Computed values

MIM structure with a monoclinic ZrO₂(010) dielectric, TiN(001) electrodes and 5.5 × 10¹⁴ cm⁻² of excess O, interstitial B (1.2 Å outside the electrode's outer plane; nearest its centre are B at 0.0 Å, O at 1.4 Å and O at 1.4 Å) in a stack
functional: PBEsol on r²SCAN geometries
remark: atoms' shifts narrowly missed their lab check; one small model of the interface; includes a wider rearrangement of the stack
defect-induced initial-state Ti 2p binding-energy shift for one atom 2.9 Å from the defect center (higher-valued of 2 site types at that distance): -0.17 eV
defect-induced initial-state O 1s core-level shift for one atom 2.9 Å from the defect center: -0.06 eV
defect-induced initial-state O 1s core-level shift for one atom 3.0 Å from the defect center: 0.05 eV
defect-induced initial-state N 1s core-level shift for one atom 3.0 Å from the defect center: 0.12 eV
defect-induced initial-state Zr 3d core-level shift for one atom 3.1 Å from the defect center: 0.29 eV
defect-induced initial-state Zr 3d core-level shift for one atom 3.3 Å from the defect center: 0.34 eV

MIM structure with a monoclinic HfO₂(010) dielectric, TiN(001) electrodes and 7.5 × 10¹⁴ cm⁻² of excess O, Ti on Hf's site (2.9 Å into the monoclinic HfO2(010) from the electrode's outer plane; nearest its centre are Ti at 0.0 Å, O at 1.9 Å and O at 1.9 Å) in a stack
functional: PBEsol on r²SCAN geometries
remark: atoms' shifts narrowly missed their lab check; one small model of the interface
defect-induced initial-state Ti 2p core-level shift for one atom 3.1 Å from the defect center: -0.06 eV
defect-induced initial-state N 1s core-level shift for one atom 3.1 Å from the defect center: -0.03 eV
defect-induced initial-state O 1s core-level shift for one atom 3.1 Å from the defect center: -0.05 eV
change in Ti 2p binding energy on introducing the defect (initial-state model, single atom, lower in value of 2 kinds of site 3.2 Å from the defect centre): -0.03 eV
defect-induced initial-state Ti 2p binding-energy shift for one atom 3.2 Å from the defect center (higher-valued of 2 site types at that distance): 0.03 eV
defect-induced initial-state Hf 4f core-level shift for one atom 3.2 Å from the defect center: -0.04 eV